Q: What does r²SCAN give for the (100) surface of Mg2Zn3Al2 [C2/m] (9.1 Å film)?
A: The surface energy is 0.69 J/m².